Q: What does HSE06 give for ordered Ag2Te0.5Se0.5 (P21, #4) (remark: doubtful: it includes the strain energy of another functional's geometry)?
A: The energy of mixing from Ag2Te and Ag2Se in the P212121 structure is 2.896 meV/atom.